{"formula": "amorphous Si3N4 with 4.3 NH2 and 4.3 NH per nm²", "case": "dicobalt hexacarbonyl tert-butylacetylene adsorbed, 1.16 nm² cell", "xc": "r2SCAN+rVV10", "remark": "a lower, reacted state exists; one patch of a glass that a learned potential made; the slab has a lower form", "dipole moment change per cell upon adsorption (positive end outward = positive) [e Å]": -0.35, "ΔZPE for adsorption [eV]": 0.02, "harmonic adsorption entropy at 250 °C and 1 bar [J/(mol K)]": -209}
{"formula": "Ru(dmpd)2-dosed a-Ta2O5, 4.7 OH/nm², i.e. O-H* + Ru(dmpd)2 → O-Ru(dmpd)* + Hdmpd", "case": "reaction Ru(dmpd)* + H2 → RuH(dmpd)* + H* (with that H on an atom that held the fragment), 1.27 nm² supercell", "xc": "HSE06-D3(BJ)//r2SCAN+rVV10", "remark": "not checked against measurements; a lower path may exist; an unconfirmed saddle; one patch of a glass that a learned potential made; the precursor's own reaction is doubtful; the slab has a lower form", "transition-state level, with the zero of energy at the separated reactants [eV]": 0.62}
{"formula": "Si(100)-(2×1), with one OH and one H on each dimer, and every OH on the same side of the row", "case": "reaction O-H* + RuCp2 → O-Ru(C5H5)* + CpH (RuCp2 = bis(cyclopentadienyl)ruthenium), 1.18 nm² cell, gas at 10 Pa", "xc": "transition-state theory on ωB97M-V//r2SCAN+rVV10", "remark": "r2SCAN+rVV10 missed its lab check on sticking probabilities; an upper limit; with estimated vibrations", "log10 of the site-normalized net reaction rate in s⁻¹ at 150 °C, with competing channels neglected": -20.2, "log10 of the site-normalized net reaction rate in s⁻¹ at 250 °C, with competing channels neglected": -16.2, "log10 of the site-normalized net reaction rate in s⁻¹ at 350 °C, with competing channels neglected": -13.6, "log10 of the site-normalized net reaction rate in s⁻¹ at 450 °C, with competing channels neglected": -11.7}
{"formula": "2×1 reconstruction of the Si0.5Ge0.5 (100) surface terminated with one hydrogen per dimerized atom", "case": "SiH3Cl adsorbed, 1.22 nm² supercell", "xc": "rev-vdW-DF2//r2SCAN+rVV10", "remark": "not checked against measurements; one random arrangement of the alloy", "molecular E_ads, negative for exothermic adsorption [eV]": -0.26}